Simulation summary

According to HISS + one-dimensional multiphonon theory with HSE06 coupling, the Hf vacancy in ferroelectric orthorhombic hafnium dioxide (net spin moment: 1 μB for charge -3, 0 μB for charge -4, metastable defect configuration for charge -4) (remark: one charge is never the lowest (negative U); from an extrapolated curve; other routes probably dominate; such values missed their lab check badly, and real capture can be far faster) has a hole trapping cross-section at room temperature, direct multiphonon mechanism, trap charge -4 before capture of 5.5e-16 cm².